Simulation summary

At the PBEsol on HSE06 geometries level, the Sn_In–N_O complex in bixbyite In2O3 (charge +1, spin 1/2, on the In site with 6 O at a mean 2.18 Å, about C1 symmetry, nucleus: In with 5 O at 2.16 to 2.23 Å and 1 N at 2.17 Å, 2.17 Å from the atom with the most spin) shows a quadrupole coupling eQVzz/h of ¹¹⁵In of -145 MHz and a net spin on the atom (in its Voronoi cell) of -0.005 electrons.
According to PBEsol on r2SCAN geometries, Fe_W in tetragonal tungsten nitride (W2N) [I41/amd] (remark: not checked against measurements; the host's order may not be its lowest) has a solution energy (against bulk Fe and bulk W) of -0.09 eV.
At the DFT-PBEsol level, Si diffusion along the Σ5 (001) twist grain boundary in fcc Ir (remark: the same calculation in r2SCAN missed its lab check; may depend on the cell's width) shows an activation energy in the easiest direction minus the bulk's of -1.31 eV and an activation energy in the easiest direction minus the bulk's, plus the segregation energy of -2.07 eV.
According to RPBE//rev-vdW-DF2, CH3CH2OH* dissociation into CH3CH2O* + H* on the Rh(111) surface at an acac coverage of 1.9 nm⁻² (1.57 nm² cell, acac: acetylacetonate) (remark: the barrier may be too high, as the path starts above the reactants' lowest state; the clean surface's cell may differ in width) has an energy of the transition state less that on the clean surface, both relative to the gas of 0.37 eV.
At the rev-vdW-DF2 level, MoP(PF3)3 on Mo/N-terminated β-Mo2N(001) (remark: some starts fell apart, so it may be short-lived) shows a shortest bond from adsorbate Mo to surface N of 2.07 Å, a shortest bond from adsorbate Mo to surface Mo of 2.89 Å, a shortest bond from adsorbate P to surface Mo of 2.50 Å, a longest Mo-P bond length within the adsorbate of 2.65 Å and a longest F-P bond length within the adsorbate of 1.63 Å.
According to hybrid DFT (HSE06), the Zn_Ga–Mg_Ga complex in gallium nitride (GaN) (energetically preferred configuration in each charge state) (remark: not checked against measurements) has a relaxation volume (charge 0) of 5.0 Å³, a slope of the formation energy with tensile biaxial strain in the (001) plane (charge 0) of -103 meV/%, a slope of the formation energy with tensile strain under uniaxial stress along [100] (charge 0, minimum over orientations) of -48 meV/% and a slope of the formation energy with tensile strain under uniaxial stress along [100] (charge 0, maximum over orientations) of -8 meV/%.
At the hybrid DFT (HSE06) level, H interstitial in the interfacial region of HfO2 on Ga-terminated (001) GaAs (0.1 Å into the GaAs from interface 2, the lower cation-terminated (001) face of GaAs against HfO2, bonded to 1 O at charge +1, bonded to 1 Ga + 1 Hf at charge -1) (remark: one site in one model; a metastable level; the H stays a proton, with its electrons on the stack's own atoms; this method missed its lab check) shows a transition level above valence band of amorphous HfO2 (0/-1) of 3.10 eV and a transition level below conduction band of amorphous HfO2 (0/-1) of 2.45 eV.
At the rev-vdW-DF2 level, the band of the rock of PH2 bonded to Si (one mode per cell) at the reacting site after the step PH3(g) → PH2* + H* (at the two atoms of one dimer (bare Si and bare C)) on bare Si(001) slab with the (2×1) reconstruction (slab model with a cell area of 2.4 nm²) (remark: not checked against measurements; the product may have lower forms) shows an infrared intensity (per cell, field normal to the surface) of 0.2 km/mol.
At the optB88-vdW//rev-vdW-DF2 level, the reaction Rh(CH2CHCH2)(CO)2* → Rh(CH2CHCH2)(CO)* + CO* on Si-terminated MnP-type RhSi(011) (axes b < a < c) precovered with 7.6 CH3 per nm² (periodic surface cell of 1.58 square nanometres) (remark: the same calculation in rev-vdW-DF2 missed its lab check on clean surfaces' barriers; the barrier may be far too high, as the path may not begin at the reactant's lowest pose; the layer rearranges into a higher form than its reference, and a lower one may exist; the search may have missed a lower arrangement of the layer) shows an energy of the transition state relative to the gas-phase reactant of 0.22 eV.
According to r2SCAN+rVV10, O2 on the fluorinated rutile GeO2(110) surface carrying 5.6 terminal and 5.6 bridging F atoms per nm² (undissociated, 0.93 molecules/nm²) has a shortest nonbonded distance from adsorbate O to surface F of 2.94 Å and a largest change in O-O bond length on adsorption of -0.001 Å.
At the r2SCAN on r2SCAN+rVV10 geometries level, a Xe atom (bonded to 2 F) of intact adsorbed XeF2 on surface-fluorinated (-111)-oriented monoclinic HfO2 (fluorine areal density 18.3 nm⁻²) (surface coverage 0.76 nm⁻²) (remark: the surface is metastable, as it has a lower form; a bond of the surface opens; less sure, as electrons probably drifted into a level that the hole pulls down) shows a Bader charge of Xe (with the core hole, counting its charge) of 1.62 e and an adsorbate's gain of Bader electrons with the core hole (which overstates the charge transfer) of 0.34.
According to HSE06 ΔSCF on r2SCAN+rVV10 geometries, a Cl atom (bonded to Ga of the surface) of reacted AlCl3 (split into AlCl2 (on Ga and O) and Cl (on Ga)) on bare β-Ga2O3(010) (coverage 0.73 per nm²) (remark: its lab check passed, but had no case like this; the surface is metastable, as it has a lower form; other products may be lower) has a core-level Cl 2p3/2 binding energy (from the vacuum level of the adsorbate-free surface, calibrated to one measured line) of 204.25 eV.
At the hybrid DFT (HSE06) level, the Cu_i–Mg_Al complex in α-Al2O3 (charge +1, spin 1/2, about C1 symmetry, nucleus: O with 4 Al at 1.93 to 2.07 Å and 1 Cu at 1.95 Å, 1.95 Å from the atom with the most spin) shows an isotropic ¹⁷O hyperfine coupling a of -33.5 MHz, an axial ¹⁷O hyperfine coupling b (A∥ = a + 2b) of -14.5 MHz, a quadrupole coupling eQVzz/h of ¹⁷O of 2.42 MHz, a field-gradient asymmetry η of 0.57, a net spin on the atom (in its Voronoi cell) of 0.075 electrons and a net s spin on the atom (in its PAW sphere) of 0.004 electrons.
At the r2SCAN+rVV10 level, a loss peak (mostly the O-H stretch of hydrogen-bonded OH bonded to Si; the highest in wavenumber of 3 such) in the infrared difference spectrum (after less before, reacting groups only, field normal to the surface, 20 cm-1 line width) of the step Si-O-H* + HfCl4 → Si-O-HfCl3* + HCl (earlier: SiCl4 binds at O-H and loses Cl as HCl, then H2O replaces the grafted group's Cl with OH, releasing HCl (three times)) on (101)-oriented alpha-cristobalite SiO2 with 4.9 Q3 Si-OH surface sites per nm² (slab model with a cell area of 1.6 nm²) (remark: such values missed their lab check in r2SCAN+rVV10; the product may have lower forms) shows a harmonic wavenumber of 3657 cm-1.
At the DD-r2SCAN level, the V_O–Mg_Hf complex in ordered Hf0.5Zr0.5O2 [Pc] (at an O site coordinated by 2 Hf and 1 Zr (mean distance 2.11 Å), magnetic moment 1 μB in charge state +1 and 0 μB in charge state 0) (remark: one charge is never the lowest (negative U); the host also self-traps holes; such values missed their lab check) shows a vertical photoionization energy (hole release from charge +1) of 2.61 eV.
At the one-shot HSE06 on r2SCAN+rVV10 orbitals and geometries level, a free-standing (101) film of 6 cation layers cut from tetragonal (P42/nmc) ZrO2 (indexed on a 3.6 × 3.6 × 5.2 Å cell, with 2 H2O taken up on each face per 45 Å² cell) (remark: this method missed its lab check; sensitive to the arrangement of H; the k-mesh can miss a band edge) shows an ionisation energy (from the bulk band edge, mean of both faces) of 7.69 eV.